Computed values

Q: What does HSE06-D3(BJ)//r2SCAN+rVV10 give for the reaction O-Sb(NMe2)2* + H → O-Sb(NMe2)(NMeCH2)* + H2 (hydrogen abstraction by a radical; following O-H* + Sb(NMe2)3 → O-Sb(NMe2)2* + HNMe2; the grafted Sb is bonded to one O of the surface) on α-cristobalite SiO₂(101) surface with a single-silanol density of 4.9 nm⁻² (1.63 nm² surface cell) (remark: not checked against measurements)?
A: The pre-reaction adsorption energy, negative when bound is 0.05 eV, the ΔE_rxn from the separated reactants to the separated products is -0.46 eV, the energy change from separated reactants to products still adsorbed on the surface is -0.53 eV and the energy needed to release the adsorbed product into the gas phase is 0.07 eV.